Simulation summary

| crystal | symmetry | case | functional | remark | result |
|---|---|---|---|---|---|
| oxidative addition reaction RhCl3 + HF → RhHCl3F in the gas phase | - | - | ωB97X-D3(BJ) | a ground state's spin is unsure; a species has a lower, rearranged form | 298 K reaction entropy at 1 bar -123.4 J/(mol K); zero-point energy correction to the reaction enthalpy 2.8 kJ/mol |
| Ni2Si | Pnma | free-standing (010) slab, 0.74 nm thick,, 4 atomic layers, 300 K, current along [100] | PBEsol on rescaled r²SCAN geometries | not checked against measurements | ballistic conductance per unit width 5.78 G₀/nm; Sharvin conductance per unit area 0.607 ×10¹⁵ S/m²; Sharvin conductance per unit area relative to the bulk value 0.885; conductivity relative to bulk at the same constant relaxation time 0.511 |
| (001) face of bare monoclinic HfO2 | - | ordered monolayer of the carboxylic acid C12H24O3 (R-COOH → RCOO* + H*, R = 11-hydroxyundecyl, H* on a surface anion), 3.79 molecules per nm², 1 per cell | BEEF-vdW on rev-vdW-DF2 geometries | not checked against measurements; the surface may rebuild to a lower form; includes a rearrangement of the surface | energy change per molecule on reaction of the gas with the uncoated surface (negative if energy is released) -2.44 eV |
| Cu | Fm-3m | substitutional Mo-Mo pair on Cu sites, 108-site supercell | DFT-r2SCAN | not checked against measurements; the interaction reaches far, so further shells and periodic images may matter; only an order of magnitude, with no vibrational entropy | common logarithm of the equilibrium pair formation constant at 100 °C (pairs over the product of unbound solutes, each normalised per host atom, at infinite dilution) 16.1; common logarithm of the equilibrium pair formation constant at 400 °C (pairs over the product of unbound solutes, each normalised per host atom, at infinite dilution) 9.3 |